* amorphous InGaZnO4 (cooled at 3 K/ps), 14 O atoms (those within 4 Å of the defect) at an O vacancy holding one H (charge -1; as H on metal; the missing O was bonded to 2 Ga and 1 Zn; nearest metals Ga at 1.6 Å, Zn at 1.7 Å, Ga at 2.1 Å, Ga at 3.1 Å and Zn at 3.5 Å): r2SCAN (remark: not checked against measurements; a learned potential made the glass; it may ionize in a larger cell; metals trap two of the electrons, and in HSE06 such forms are almost never as stable as charge +1; without the cell's charged background, about 0.2 eV higher per unit of positive charge) mean initial-state O 1s binding-energy shift (relative to the same atoms without the defect) -0.13 eV